crystal	symmetry	system	theory	remark	result	experiment
monoclinic Au3F8	P21/c, monoclinic	O_F (site 1 of 4), 6.25% O doping	r2SCAN+D3(BJ)	-	density of states within about 0.4 eV of the Fermi level 0.218 states/eV per atom	-
trigonal V10Ge7	P-31m, trigonal	Sb_Ge (12-fold site), site fraction 1/14	r2SCAN meta-GGA	-	lattice constant a 7.402 Å; lattice constant c 5.036 Å; mean distance from the doped site to its 12 nearest neighbours 2.781 Å; change in volume per atom 1.547 %	-
cubic Cs2AgGaCl6	Fm-3m, cubic	-	r2SCAN+SOC	doubtful: it includes the strain energy of another functional's geometry	formation energy -1.63 eV per atom	-
monoclinic Y2Nb2C3(110) surface	C2/m, monoclinic	9.7-Å-thick slab	r2SCAN+D3(BJ)	-	surface energy 2.37 J/m²	-
triclinic Ag4Al3GaSe8	P1, triclinic	-	r2SCAN meta-GGA	-	volume 24.8 Å³ per atom	-
Ga2AlAs3	R3	Zn substituting for Al (site 2 of 2), 1 in 4	DFT (PBEsol)	-	substitution energy 0.98 eV	-
Co3Ag2Al	C2/m	(100) surface, 4.1 Å film	WC	doubtful: it includes the strain energy of another functional's geometry	surface energy 2.06 J/m²	-
Au6Ag5In	-	(001) film, about 12 Å thick ({110} on the underlying tetragonal axes), with Cu for the outermost Au	HSE06 hybrid DFT	-	work function 4.00 eV	-
Nb2CN	P63/mmc	-	HSE06 hybrid DFT	-	density of states within about 0.4 eV of the Fermi level 0.318 states/eV per atom	-
tetragonal YPdGa2Al4	P4/mmm, tetragonal	Ga_i×, 32-atom simulation cell	r2SCAN meta-GGA	-	density of states within about 0.4 eV of the Fermi level 0.230 states/eV per atom	-
rhombohedral Lu3Pd4	R-3, rhombohedral	-	r2SCAN meta-GGA	-	lattice constant a 12.87 Å; lattice constant c 5.654 Å	-
tetragonal GeS2 (germanium disulphide)	I-42d, tetragonal	Mn_Ge, site fraction 1/10	mBEEF	-	computed widest gap near the Fermi level 0.580 eV; computed gap between filled and empty levels 0.000 eV	undoped GeS2 (amorphous): optical gap = 3.2 eV (298 K, approximate)